Formula; System; Method; Remark; IR intensity per cell summed over both in-plane directions [km/mol]
hydroxylated α-cristobalite SiO2(101) (single silanols, 4.9 OH/nm²); band of the O-H stretch of hydrogen-bonded OH bonded to Si (one mode per cell) at the reacting site before the step Ga-O-H* + HfCl4 → Ga-O-HfCl3* + HCl (earlier: GaMe3 binds at O-H and loses Me as CH4, then H2O replaces the grafted group's Me with OH, releasing CH4 (twice)), supercell cross-section 1.6 nm²; GGA-PBEsol; "not checked against measurements; another conformer than in r2SCAN+rVV10; rough, from few k-points"; 1100